Calculated properties

[PBEsol] an SnS-type monolayer of SnSiSSe (Si and Se above, Sn and S below), relaxed from a polar start (remark: not checked against measurements; another form is lower than the polar one): cation effective charge over the full polar displacement = 5.3 e